First-principles data

Task: estimate the PBEsol result for BaPt (R3̄m, #166) (remark: doubtful).
Answer: phonon-limited resistivity at 300 K 49.2 μΩ cm

Task: estimate the PBEsol result for Zr₂Al₃ (Fdd2, #43).
Answer: phonon-limited resistivity at 300 K 38.5 μΩ cm

Task: estimate the PBEsol result for NbRuCu₂ (P4/mmm, #123).
Answer: phonon-limited resistivity at 300 K 23.0 μΩ cm

Task: estimate the PBEsol result for MgAgZn₂ (I4̄m2, #119).
Answer: phonon-limited resistivity at 300 K 7.4 μΩ cm